Simulation summary

AlSBr [Pmn21] | rVV10 | cell volume per atom 25.8 Å3/atom
TiZr2Al [I4/mmm], keeping the ScZr2Al lattice | r2SCAN | phonon-limited in-plane resistivity ρ_ab at 300 K 42.33 μΩ-cm | ρ_ph(300 K) along c 106.3 μΩ-cm | EPC constant λ 0.539 | mean free path l_e of conduction electrons at 300 K 2.997 nm
ordered TlCd0.5Zn0.5F3 [P4/mmm], under 8 GPa | HSE06 | theoretical band gap 5.04 eV
Pd3Cu [Pmm2] | PBEsol | frequency of the lowest Γ-point optical mode (negative values denote imaginary frequencies) 81.82 cm⁻¹ | EPC constant λ 0.344 | mean free path l_e of conduction electrons at 300 K 5.844 nm